{"formula": "Ni(tmeda)Cl2* + AlI2* → Ni(tmeda)Cl* + AlClI2* on the Al-terminated NiAl(100) surface", "case": "tmeda: tetramethylethylenediamine", "xc": "RPBE//rev-vdW-DF2", "remark": "an adsorbate has partly split; the barrier may be far too high, as the path may not begin at the reactant's lowest pose; only an estimate, as no saddle converged; further bonds break past the saddle", "E_act vs. separately adsorbed reactants [eV]": 0.72}
{"formula": "ferroelectric orthorhombic hafnium oxide", "case": "N–N defect pair (N_O–N_O), charge -1, spin 1/2, on the O site with 3 Hf at a mean 2.10 Å and the O site with 4 Hf at a mean 2.18 Å, about C1 symmetry, nucleus: Hf with 6 O at 2.04 to 2.27 Å and 1 N at 2.17 Å, 2.17 Å from the atom with the most spin", "xc": "HSE06", "remark": "this charge is never the stable one; the electron may be partly the host's own; the isotropic part lacks core polarization", "smallest-magnitude principal value of the ¹⁷⁷Hf hyperfine tensor [MHz]": -22.1, "¹⁷⁷Hf A-tensor eigenvalue of intermediate magnitude [MHz]": -22.8, "largest-magnitude principal value of the ¹⁷⁷Hf hyperfine tensor [MHz]": -23.8}
{"formula": "ruthenocene (RuCp2) on the adsorbate-free W(110) surface", "case": "coverage 0.88 per nm², intact", "xc": "r2SCAN+rVV10", "remark": "partly dissociated, with a bond stretched by over 18%", "largest adsorption-induced change in Ru-C bond length [Å]": 2.486, "largest-magnitude change in C-C bond length on adsorption (signed) [Å]": 0.141, "largest adsorption-induced change in C-H bond length [Å]": 0.018}
{"formula": "isolated W adatom on Rh(111) under 3% biaxial tensile strain", "xc": "PBEsol", "adatom–Rh bond length (shortest) at the most stable site [Å]": 2.28, "elevation above the unadsorbed surface's outermost atom at the energetically lowest site [Å]": 1.49, "Bader charge at the most stable site [e]": 0.76, "abs(μ_spin) on the adatom (Hirshfeld, lowest site) [μ_B]": 0.00, "ΔE(hcp − fcc) [eV]": -0.154}
{"formula": "unsupported (110) slab of rutile TiO2 (space group P42/mnm) containing 6 cation layers", "case": "2×1 cell, bare, doped with 1 N for O and 1 F for O per 38 Å² cell, dopants in the second cation layer", "xc": "r2SCAN+rVV10", "remark": "not checked against measurements", "dopant-induced mean bond-vector change of cation layer 1 (layers counted from the face near the dopants) [Å]": 0.03, "dopant-induced mean bond-vector change of cation layer 2 (layers counted from the face near the dopants) [Å]": 0.15, "dopant-induced mean bond-vector change of cation layer 3 (layers counted from the face near the dopants) [Å]": 0.02, "dopant-induced mean bond-vector change of cation layer 4 (layers counted from the face near the dopants) [Å]": 0.01, "dopant-induced mean bond-vector change of cation layer 5 (layers counted from the face near the dopants) [Å]": 0.00, "dopant-induced mean bond-vector change of cation layer 6 (layers counted from the face near the dopants) [Å]": 0.00}
{"formula": "zinc-blende Si0.5Ge0.5", "case": "vanadium at an interstitial site, an ordered alloy, charge 0, spin 1/2, about C3v symmetry", "xc": "PBEsol on HSE06 geometries", "remark": "the ground state is unsure", "net spin magnetization summed over all Ge sites [electrons]": 0.22, "net spin magnetization summed over all Si sites [electrons]": 0.08, "net spin magnetization summed over all V sites [electrons]": 0.70}
{"formula": "diamond (carbon)", "case": "Ga on a lattice site (Ga_C), charge +1, spin 1, about C3v symmetry, nucleus: C with 4 C at 1.51 to 1.56 Å, 1.51 Å from the atom with the most spin, mean of 6 alike", "xc": "HSE06", "remark": "probably depends on the cell's size", "isotropic ¹³C hyperfine coupling constant [MHz]": -3.57, "¹³C anisotropic hyperfine parameter b (A∥ = a + 2b) [MHz]": 1.82, "Voronoi spin population of the atom [electrons]": 0.024, "l = 1 component of the spin population in the atom's PAW sphere [electrons]": 0.015}
{"formula": "titanium nitride", "sg": "Fm-3m, cubic", "case": "Sb diffusing by the vacancy mechanism, on Ti's site, paired with a vacancy of Ti", "xc": "r²SCAN", "remark": "this method missed its lab check", "Q at fixed vacancy concentration [eV]": 3.39}
{"formula": "N-vacancy defect near the interface between SiO2 and GaN(1-100)", "case": "1.7 Å into the GaN from interface 1, at a site bonded to 4 Ga", "xc": "r²SCAN", "remark": "one site in one model; one charge is only metastable; the defect moves or rebonds away from this site; includes a wider rearrangement of the stack; its rebonding leaves an atom further out short of a bond; the same calculation in HSE06 missed its lab check", "+3/+2 trap level above the GaN valence band edge [eV]": -0.65}
{"formula": "amorphous In-Ga-Zn-O (In:Ga:Zn = 2:1:2)", "case": "Zn atom (bonded to 5 O at 1.98 to 2.20 Å), defect-free, quenched sample 5", "xc": "HSE06 on r2SCAN geometries", "remark": "such values missed their lab check; a learned potential made the glass", "QCC C_Q for Zn-67 [MHz]": 19.3}
{"formula": "isolated Co adatom on strained Ir(111) (in-plane ε_xx = ε_yy = −1.5%)", "xc": "PBEsol", "remark": "not checked against measurements", "lowest-barrier direction's hop activation energy [eV]": 0.240}
{"formula": "amorphous In-Ga-Zn oxide (In:Ga:Zn = 3:1:2)", "case": "O atom (bonded to 1 In and 2 Ga; 3.65 Å from the defect) at an O vacancy (charge 0; the missing O was bonded to 1 In and 2 Zn; nearest metals Zn at 1.7 Å, Zn at 1.8 Å, In at 1.8 Å, In at 3.2 Å and Ga at 3.5 Å)", "xc": "HSE06 on r2SCAN geometries", "remark": "such values missed their lab check; a learned potential made the glass", "¹⁷O quadrupole coupling C_Q (eQV_zz/h) [MHz]": 4.80}
{"formula": "prereaction complex for the insertion TaBr5(g) + SiHCl(g) → Ta(SiHBrCl)Br4(g)", "case": "singlet", "xc": "ωB97X-D3(BJ)", "relative entropy at 298 K and 1 bar (vs. separated reactants) [J/(mol K)]": -165.3, "bond length d_Ta–H of the additional bond between the two reacting species [Å]": 1.92, "Mayer bond order (MBO) of the additional Ta–H bond linking the reactants": 0.42, "q_Hirshfeld (first reactant fragment) [e]": 0.07}
{"formula": "one N atom on free-standing monolayer h-BN with a four-atom hole (one N and its three neighbours) whose 6 rim atoms are replaced by O", "xc": "rev-vdW-DF2 on r2SCAN+rVV10 geometries", "remark": "r2SCAN+rVV10 missed the one such barrier measured; changing places with one of the sheet's atoms may be far easier; partly strain, at r2SCAN+rVV10's lattice constant", "TS energy for crossing the sheet (free-atom reference) [eV]": 0.43, "transition-state energy for passing through the sheet, relative to ½ N2 [eV]": 5.55, "transmission transition-state energy referenced to the adsorbed atom on the undefected layer [eV]": 0.95}
{"formula": "hydroxylated alpha-Al2O3 (0001) surface with 15.3 bridging OH groups per square nanometre", "case": "reaction O-WCl4* + H2O → O-WCl3(OH)* + HCl (co-reactant's ligand exchange; following O-H* + WCl5 → O-WCl4* + HCl; the grafted W is bonded to one O of the surface), 1.37 nm² cell", "xc": "transition-state theory on rev-vdW-DF2//r2SCAN+rVV10", "remark": "r2SCAN+rVV10 missed its lab check on barriers", "log10 of the number of barrier crossings per second per free site from the gas at 1 Torr, 100 °C": -1.0, "log10 of the number of barrier crossings per second per free site from the gas at 1 Torr, 200 °C": -0.4, "log10 of the number of barrier crossings per second per free site from the gas at 1 Torr, 300 °C": 0.0, "log10 of the number of barrier crossings per second per free site from the gas at 1 Torr, 400 °C": 0.3, "log10 of the surface reaction rate constant in s⁻¹, starting from the adsorbed state, at 100 °C": 2.5, "log10 of the surface reaction rate constant in s⁻¹, starting from the adsorbed state, at 200 °C": 4.5}
{"formula": "amorphous SiO2 surface with 4.1 OH groups per nm²", "case": "band of the bend of OH bonded to Si (mixed with the antisymmetric Si-O stretch of OH bonded to Si; the 3rd highest in wavenumber of 3 such; one mode per cell) at the reacting site before the step O-H* + (O)2Hf(C5H5)(NMe2)* → (O)3Hf(C5H5)* + HNMe2 (earlier: HfCp(NMe2)3 binds at O-H and loses NMe2 as HNMe2, then the grafted group loses NMe2 as HNMe2 to another O-H), 1.5 nm² cell", "xc": "PBEsol", "remark": "not checked against measurements; one small patch, and a learned potential made the glass; rough, from few k-points", "IR band intensity per simulation cell (sum over both field directions parallel to the surface) [km/mol]": 100}